r2SCAN with a full core hole gives an O atom (neighbours Ga at 1.83 Å (which has 4 O), Zn at 1.88 Å (4 O), Zn at 2.02 Å (4 O)) in non-crystalline InGaZnO$_4$ formed by cooling at 3 kelvin per picosecond (melt-quench model no. 7, without defects, 1 eV smearing, energy calibration from the experimental ZnO peak position) (remark: such values missed their lab check; a learned potential made the glass) a rising-edge energy at 0.25 Mb in the O K-edge absorption spectrum of 532.11 eV, an E$_{centroid}$ (O K-edge XAS, 528–548 eV) of 538.65 eV, an O K-edge NEXAFS peak position (1st of 3) of 534.4 eV, a hν at the 2nd of 3 O K-edge absorption maxima of 536.1 eV and a hν at O K-edge XAS peak 3 of 3 of 542.2 eV.